Simulation summary

LC-ωPBE-D3(BJ)/SMD//B3LYP-D4 run on aqueous cleavage of the Ge-Si bond of Ge(OSiH3)3-SiH3 (a cluster model of SiGe under its native oxide) by F⁻, 3 additional explicit H₂O, etchant at 1 mol L⁻¹, alternative pathway (associative) rather than the lowest found (remark: this method missed its lab check; rough, as a constrained structure stands in for a saddle; ωB97M-V's barriers for Ge and SiGe are far above those from measured etch rates) finished: ΔG‡ at 25 °C (maximum rise in G from the reactants or any prior minimum) = 185.6 kJ mol⁻¹
HSE06 on r2SCAN geometries run on a-InGaO (In:Ga = 1:1), O atom (bonded to 2 In and 1 Ga; 2.52 Å from the defect) at interstitial H (charge -1; as H on metal; nearest metals Ga at 1.7 Å, Ga at 2.2 Å, In at 2.3 Å, In at 2.9 Å and Ga at 3.1 Å) (remark: such values missed their lab check; a learned potential made the glass; usually not the lowest form at this charge; includes a lasting rearrangement of the glass) finished: C_Q(¹⁷O) = 3.80 MHz
DFT-LDA run on Pca2₁ Hf0.5Zr0.5O2 with 6.25% La on cation sites, compensated by vacancies on 1.56% of O sites, no applied stress, random alloy modelled by one Hf15Zr15La2O63 SQS, single-domain, axis convention: 1 the longest axis, 3 parallel to P on the fluorite-referenced branch (remark: not checked against measurements) finished: piezoelectric tensor element e33 = -1.66 C/m2, piezoelectric tensor element e31 = -1.18 C/m2, piezoelectric tensor element e32 = -1.58 C/m2, piezoelectric tensor element e15 = -0.18 C/m2, piezoelectric tensor element e24 = 0.69 C/m2
r²SCAN run on HfNiGa [P-62m, hexagonal], DFT-r2SCAN optimised crystal structure finished: specific Sharvin conductance, (0001) plane = 0.579 ×10¹⁵ S/m², specific Sharvin conductance, (10-10) plane = 0.0674 ×10¹⁵ S/m², specific Sharvin conductance, (11-20) plane = 0.0672 ×10¹⁵ S/m², specific Sharvin conductance, (10-11) plane = 0.502 ×10¹⁵ S/m²